First-principles data

r²SCAN predicts that Sc2MnNi3 in P63/mmc has a magnetic polarization J of 0.49 T and a P(E_F) of -20 %. r²SCAN gives Pt6Al2B in Fm-3m a bare plasma frequency ω_pl of 3.52 eV, a v_F,rms of 3.71 ×10⁵ m/s and a ρλ of 18.2 ×10⁻¹⁶ Ω m².